DFT results

crystal  case  method  Hirshfeld spin population on each acetonitrile ligand
gaseous MoCl3(NCMe)2  name: bis(acetonitrile)trichloromolybdenum  ωB97X-D3(BJ)  0.10